According to DFT (r2SCAN), tetragonal OPdTi$_{3}$ [No. 140] (remark: the magnetic order is undecided) has a maximum local magnetic moment of 0.37 μ_B, a μ$_{0M}$ of 0.23 T, an absolute spin polarisation at the Fermi level of 19 % and an energy advantage of parallel spin alignment over the best alternative arrangement of 4 meV per magnetic atom.
According to r²SCAN+rVV10, triclinic AgF$_{6}$Ge [No. 2] has a maximum local magnetic moment of 0.62 μ_B, a μ$_{0M}$ of 0.00 T and an energy advantage of parallel spin alignment over the best alternative arrangement of -1 meV per magnetic atom.
According to r²SCAN+U, triclinic Fe$_{7}$O$_{18}$Ti$_{5}$ [No. 1] has a maximum local magnetic moment of 3.94 μ_B, a μ$_{0M}$ of 0.74 T and an energy advantage of parallel spin alignment over the best alternative arrangement of -43 meV per magnetic atom.
According to DFT (r2SCAN), rhombohedral Ce$_{3}$Fe$_{2}$Ni$_{7}$ [No. 166] has a maximum local magnetic moment of 2.87 μ_B, a μ$_{0M}$ of 0.30 T and an absolute spin polarisation at the Fermi level of 42 %.